crystal & case & theory & total carbon spin population [electrons] & total oxygen spin population [electrons] & total silicon spin population [electrons] \\
\hline
4H-SiC & substitutional oxygen on the carbon site paired with substitutional oxygen on the carbon site (OC–OC), 4H, charge state -1, S = 1/2, hh configuration on the C sublattice, approx. C1 symmetry & HSE06 hybrid DFT & 0.28 & 0.03 & 0.69 \\